Simulation summary

crystal & symmetry & case & theory & result \\
\hline
C-type O3Sc2 & - & interstitial Pd & r2SCAN & distance from the Pd atom to its nearest neighbour, O (charge +4) 2.02 Å; distance from the Pd atom to its nearest neighbour, O (charge +1) 2.17 Å; distance from the Pd atom to its nearest neighbour, O (charge 0) 2.16 Å \\
ordered Hf0.5Zr0.5O2 & P2_1, no. 4 & Pd-for-Hf substitution, an ordered alloy & HSE06 & distance from the Pd atom to its nearest neighbour, O (charge -4) 2.05 Å; displacement of the Pd atom from the lattice site (charge -4) 1.17 Å \\
tetragonal GeO2 & - & interstitial Pd & HSE06 & distance from the Pd atom to its nearest neighbour, O (charge +4) 1.89 Å; distance from the Pd atom to its nearest neighbour, O (charge +3) 1.89 Å; distance from the Pd atom to its nearest neighbour, O (charge +2) 1.89 Å; distance from the Pd atom to its nearest neighbour, O (charge +1) 1.95 Å; distance from the Pd atom to its nearest neighbour, O (charge 0) 1.98 Å \\